First-principles data

B2GP-PLYP-D3(BJ)//ωB97X-D3(BJ) run on gas-phase dissociation TaEtCl4 → TaEtCl3 + Cl (remark: not checked against measurements) finished: bond dissociation energy at 0 K = 3.96 eV
transition-state theory on optB88-vdW//r²SCAN+rVV10 run on clean Ru(0001), tricarbonyl(trimethylenemethane)ruthenium adsorbed on a full inhibitor layer of butanal (bound by butanal → C4H7O* + ½ H2; 3.8 per nm²), less one molecule per cell,, lateral cell area: 1.57 nm² (remark: not checked against measurements; with estimated vibrations) finished: Arrhenius activation energy of molecular desorption (250 °C) = 0.52 eV, log10 of the rate constant of molecular desorption in s⁻¹ (150 °C) = 11.4, log10 of the rate constant of molecular desorption in s⁻¹ (250 °C) = 12.6
HSE06 run on substitutional Al on the Hf site in the W(110)/m-HfO₂(010)/W(110) metal–insulator–metal stack, 3.0 Å off the electrode's outermost plane at interface 1, site: 5 O, 9.4×10¹³ per cm² (remark: one site in one model; a hybrid's energy for a metal is a doubtful reference; not checked against measurements) finished: formation energy at the electrode's Fermi level (against fcc Al and hcp Hf) = 0.69 eV
transition-state theory on r²SCAN+rVV10 run on non-crystalline Si₃N₄ with 4.3 surface NH₂ and 4.3 surface NH per square nanometer, reaction N-H* + HfCp(NMe2)3 → N-Hf(C5H5)(NMe2)2* + HNMe2 (HfCp(NMe2)3 = (cyclopentadienyl)tris(dimethylamido)hafnium) at a full inhibitor layer of acetylacetone (enol) (bound by Hacac + NH2* → C5H7O2* + NH3; 3.4 per nm²), 1.16 nm² supercell, gas pressure 10 Pa (remark: not checked against measurements; from a constrained structure, not a true saddle; its edge-sharing tetrahedra may be unusually reactive; one patch of a glass that a learned potential made; the slab has a lower form; with estimated vibrations) finished: log10 of the prefactor of the reaction from the adsorbed state in s⁻¹ (250 °C) = 13.1, log10 of the rate constant of the reaction from the adsorbed state in s⁻¹ (250 °C) = -62.5
HSE06 run on three-Ga-backed N dangling-bond trap near Si₃N₄ on polar-face GaN, 0.8 Å into the GaN from interface 2, the N face, (000-1), of GaN against Si3N4, total charge 0, reaction: N-H → bare N + H on a nearby anion (remark: one path at one site in one model; not checked against measurements) finished: forward barrier = 0.80 eV, reverse barrier = 0.67 eV, reaction energy (final less initial state) = 0.13 eV
r²SCAN on HSE06 geometries run on quartz (SiO₂) [P3₂21], complex of interstitial hydrogen and an oxygen monovacancy, charge 0, spin 1/2, about C1 symmetry, nucleus: O with 2 Si at 1.61 to 1.62 Å, 1.62 Å from the atom with the most spin (remark: this charge is never the stable one; in a test radical the isotropic part was over 25% off the all-electron value) finished: isotropic ¹⁷O hyperfine coupling a = -68.3 MHz, axial ¹⁷O hyperfine coupling b (A∥ = a + 2b) = -13.2 MHz
r2SCAN run on InGaZnO₄ (amorphous), O atom (bonded to 2 Ga and 1 Zn; 3.03 Å from the defect) at an O vacancy (charge 0; the missing O was bonded to 1 In, 2 Ga and 1 Zn; nearest metals Ga at 1.5 Å, Ga at 1.7 Å, Zn at 2.2 Å, In at 2.4 Å and Ga at 3.5 Å) (remark: not checked against measurements; a learned potential made the glass; with the core hole its sign may differ) finished: initial-state O 1s binding-energy shift (relative to its element's mean in the defect-free film) = -0.29 eV, initial-state O 1s binding-energy shift (relative to the same atom without the defect) = -0.14 eV
scalar-relativistic PBE0 run on copper–yttrium neutral-atom pair in isolation, energies in the center-of-mass system, classical scattering by the repulsive branch of the lowest state identified (remark: not checked against measurements) finished: momentum-transfer cross section (at 100 eV) = 3.83 Å², momentum-transfer cross section (at 300 eV) = 2.41 Å², momentum-transfer cross section (at 1000 eV) = 1.37 Å², momentum-transfer cross section (at 3000 eV) = 0.725 Å²
CCSD(T)//ωB97X-D3(BJ) run on the gas-phase ion-pair formation e⁻ + n-C4H10 → CH3CHCH2CH3⁺ + H⁻ + e⁻, parent molecule: butane (remark: not checked against measurements) finished: thermochemical threshold energy at 0 K = 10.70 eV
r²SCAN+rVV10 run on a-Al₂O₃ with a surface OH coverage of 7.2 per nm², reaction O-H* + MoOCl4 → O-MoOCl3* + HCl at a full inhibitor layer of butylphosphonic acid (bound by BuPO3H2 + OH* → PC4H10O3* + H2O; 5.4 per nm²), less one molecule per cell,, lateral cell area: 1.11 nm² (remark: not checked against measurements; from a constrained structure, not a true saddle; one patch of a glass that a learned potential made; the reference layer relaxed to a lower form; the slab has a lower form; the true top may be higher) finished: transition-state energy (relative to the separated reactants) = 0.78 eV, activation barrier (from the adsorbed state) = 1.78 eV, shift of the transition-state energy by the inhibitor (inhibited less uninhibited surface, each at its best site) = 2.05 eV
PBEsol ΔSCF on r²SCAN+rVV10 geometries run on clean RuAl(110), surface Ru atom (bonded to 6 Al and 4 Ru, and to N of the adsorbate; level with the adsorbate-free surface's top heavy atom; one of 2 alike) beside reacted NF3 (split into N (on Al and Ru) and 3 × F (on Al and Ru)), adsorbed at an areal density of 1.00/nm² (remark: its lab check passed, but had no case like this; its calibration, in a metal, may not carry over; other products may be lower) finished: core-level Ru 3d5/2 binding energy (from the Fermi level, calibrated to one measured line) = 279.29 eV
optB88-vdW//rev-vdW-DF2 run on adsorbed HCOO on Rh(111) (cyclopentadienyl precoverage 1.9 nm⁻²), simulation cell of 1.57 nm² in the surface plane (remark: the same calculation in rev-vdW-DF2 missed its lab check on clean surfaces; the clean surface's cell may differ in width) finished: change in adsorption energy from the clean surface (positive if weaker) = -0.14 eV
harmonic transition-state theory on RPBE//rev-vdW-DF2 run on splitting of surface-bound SiBrN(CH₃)₂ into surface-bound N(CH₃)₂ and SiBr on the Si-terminated (210) face of TiSi (b shortest, a longest) finished: log10 of the forward rate constant in s⁻¹ (200 °C) = 5.3, log10 of the forward rate constant in s⁻¹ (300 °C) = 6.8, log10 of the forward rate constant in s⁻¹ (400 °C) = 7.9, log10 of the backward rate constant in s⁻¹ (300 °C, per site at unit coverages) = 10.8
PBE0-D3(BJ) run on gaseous Hf(SMe)4 finished: dipole moment = 0.05 D, HOMO energy = -6.95 eV, calculated HOMO-LUMO gap = 5.17 eV, zero-point energy = 406.5 kJ/mol, standard entropy at 298 K = 573 J/(mol K), harmonic wavenumber of the strongest infrared band = 375 cm-1
r2SCAN run on HfO₂ [Pca2₁], complex of silicon on the hafnium site and silicon on the hafnium site, lowest-energy structure taken separately for each charge (remark: not checked against measurements) finished: lowest principal value of the elastic dipole (positive if it expands the crystal) (charge 0) = -28.8 eV, middle principal value of the elastic dipole (positive if it expands the crystal) (charge 0) = -15.8 eV, highest principal value of the elastic dipole (positive if it expands the crystal) (charge 0) = 8.5 eV
B3LYP-D4/C-PCM run on the first transition state in the aqueous cleavage of the Si-O bond of Si(C3H7)(OH)2-OSiH3 (a cluster model of a low-k film or a silane's monolayer) by acid hydrolysis with H3O⁺, 3 further explicit waters, etchant at 1 mol/L, associative path; at this point: Si-O forms and 2 H transfers finished: Si-O distance (bond to the leaving group) = 1.819 Å, magnitude of the imaginary frequency = 210 cm-1, Si-O distance (forming bond) = 2.059 Å, angle between the forming bond and the bond to the leaving group = 175 degrees
RPBE//rev-vdW-DF2 run on bond-breaking step SiF₂* → SiF* + F* on oxygen-precovered molybdenum (110), 10.7 O nm⁻², simulation cell of 1.12 nm² in the surface plane (remark: the layer has a lower arrangement that the search missed; the layer rearranges into a higher form than its reference, and a lower one may exist) finished: reverse activation barrier from the separately adsorbed products = 1.19 eV, energy of the transition state less that on the clean surface, both relative to the gas = 1.43 eV
a collision-limit estimate on CCSD(T)//PBE0-D3(BJ) run on gas-phase reaction YCl3(SMe2) → YCl3 + Me2S (remark: not checked against measurements) finished: log10 of an upper bound on the high-pressure rate constant in s⁻¹ (200 °C) = 4.0, log10 of an upper bound on the high-pressure rate constant in s⁻¹ (300 °C) = 6.4, log10 of an upper bound on the high-pressure rate constant in s⁻¹ (400 °C) = 8.1
r²SCAN ΔSCF run on amorphous oxide with a metal composition of In:Ga:Zn = 3:1:2, O atom (neighbours Zn at 2.00 Å (which has 4 O), In at 2.15 Å (5 O), In at 2.19 Å (5 O), In at 2.20 Å (6 O)), pristine structure from quench run 2 (remark: not checked against measurements; a learned potential made the glass) finished: core-level O 1s binding-energy shift (relative to its element's mean in the defect-free film) = 0.37 eV
PBEsol run on polar orthorhombic (Pca21) HfO2 with Ce on 18.8% of the cation sites, stress-free, one quasi-random Hf26Ce6O64 cell (remark: not checked against measurements) finished: Hill bulk modulus = 214 GPa, Hill shear modulus = 96 GPa
HSE06 on r²SCAN geometries run on Ge [Fd-3m], in shear on (111) along [11-2], other stresses relaxed (remark: on a coarse k-mesh that may miss the band edges) finished: band gap (at r2SCAN's highest stress) = 0.00 eV
rev-vdW-DF2 run on reaction SiCl₂I₂* → SiClI₂* + Cl* on Ru/Si-terminated CsCl-type RuSi(110) (remark: not checked against measurements) finished: reaction energy (each species adsorbed separately) = -1.24 eV
PBEsol on HSE06 geometries run on pseudomorphic Al0.25Ga0.75N on GaN(0001), model's 20 Al atoms bonded to four N in the Al0.25Ga0.75N in a stack (remark: atoms' shifts narrowly missed their lab check; one small model of the interface; the alloy is an ordered stand-in; the frozen core made Al's shifts 12% off in test molecules) finished: mean initial-state Al 2p binding-energy shift (relative to the mean line inside the Al0.25Ga0.75N) = 0.01 eV, lowest initial-state Al 2p binding-energy shift (relative to the mean line inside the Al0.25Ga0.75N) = -0.02 eV, highest initial-state Al 2p binding-energy shift (relative to the mean line inside the Al0.25Ga0.75N) = 0.06 eV
r²SCAN + harmonic transition-state theory run on Ge dangling bond with mixed back-bonding (two Si, one Ge) near SiO₂-covered relaxed Si₀.₇₅Ge₀.₂₅(001), 1.4 Å into the Si0.75Ge0.25 from interface 1, total charge 0, reaction: Ge• + H2 → Ge-H + H (remark: one path at one site in one model; the released atom ends up bonded, not free; the reactants have a lower arrangement; only H's modes are counted; no tunnelling; the same calculation in HSE06 missed its lab check) finished: kinetic isotope effect on the forward rate, hydrogen over deuterium (at 125 °C) = 5.0, kinetic isotope effect on the forward rate, hydrogen over deuterium (at 400 °C) = 2.9
rev-vdW-DF2 run on splitting of cyclo[CH(CH₃)CH₂CH₂CH₂CH₂] into cyclo[C(CH₃)CH₂CH₂CH₂CH₂] and atomic hydrogen on silicon-terminated PtSi(011) (all species adsorbed, axes b < a < c) (remark: this method missed its lab check; further bonds break past the saddle) finished: activation barrier from the adsorbed reactant = 1.00 eV, energy of the transition state relative to the gas-phase reactant = 0.48 eV
r²SCAN+rVV10//rev-vdW-DF2 run on PF adsorbate on Si-terminated RhSi(011) with the MnP structure (lattice axes b < a < c) (remark: the same calculation in rev-vdW-DF2 missed its lab check) finished: formation energy (against HF(g), PH3(g) and H2(g)) = -1.28 eV
harmonic transition-state theory on rev-vdW-DF2 run on surface decomposition of MoO₂Br* to MoO₂* + Br* on the Si termination of tetragonal-phase MoSi₂(112) (remark: this method missed its lab check on barriers) finished: log10 of the backward rate constant in s⁻¹ (300 °C, per site at unit coverages) = 8.9
r²SCAN with semicore states run on amorphous InGaO_x (In/Ga = 1/1), In atom (bonded to 5 O at 2.04 to 2.24 Å), pristine structure from quench run 2 (remark: such values missed their lab check, which had only other elements; a learned potential made the glass) finished: quadrupole coupling C_Q of ¹¹⁵In = -249 MHz
ωB97M-V//ωB97X-D3(BJ) run on gas-phase dissociation InMe2(OtBu) → InMe(OtBu) + CH3 (remark: not checked against measurements) finished: bond dissociation energy at 0 K = 2.67 eV
r2SCAN run on amorphous Al₂O₃ MIM capacitor with Ru(0001) electrodes, Al atom (bonded to 4 O at 1.74 to 1.77 Å; 4.4 Å into the amorphous Al2O3 from the electrode's outer plane) in a stack (remark: one small model of the interface; the stack has a lower, rebuilt form) finished: Bader charge of Al (ground state) = 2.58 e, gain of electrons on the atom with a core hole (in the bands within about 1 eV of the Fermi level) = 0.00
r2SCAN run on an extra N atom in amorphous MoN, mean over cells, without zero-point energy (remark: not checked against measurements; a most stable site has a host atom moved to another place, and a lower one may have been missed; a learned potential made the glass) finished: solution energy at the most stable site (per atom, from N2 gas) = -0.72 eV
a collision-limit estimate on CCSD(T)//PBE0-D3(BJ) run on the gas-phase reaction Si2Cl6 → SiCl3 + SiCl3 (remark: not checked against measurements) finished: log10 of an upper bound on the high-pressure rate constant in s⁻¹ (200 °C) = -16.0, log10 of an upper bound on the high-pressure rate constant in s⁻¹ (300 °C) = -9.7, log10 of an upper bound on the high-pressure rate constant in s⁻¹ (400 °C) = -5.3